First-principles data

1. CuRhZrSc [No. 216]: TM D(E) averaged from about 0.2 eV below to about 0.2 eV above EF 0.744 states/eV per atom, average Fermi velocity 3.937 10⁵ m/s
2. La₂Sb [No. 129]: vdW-DF-cx D(E) averaged from about 0.2 eV below to about 0.2 eV above EF 1.171 states/eV per atom